Simulation summary

We ran PBEsol on monoclinic Cd2Zn3O5 [Cm] (-1.2% [100] uniaxial strain) (remark: without LO-TO splitting) and found that its highest-frequency Γ mode without LO–TO splitting is 538 cm⁻¹. We ran r2SCAN+SOC on orthorhombic Zn3Cd2In2S8 [F222] and found that its cell volume per atom is 23.2 Å³ per atom. When HgCd2ZnTe4 [I-4] is calculated with LDA, the cell volume per atom is 31.6 Å³ per atom. We ran r2SCAN+SOC on CdPtSn2O6 [Cmmm] (-1.5% uniaxial strain along [001]) and found that its DOS within ~0.2 eV of E_F is 0.066 states/eV per atom.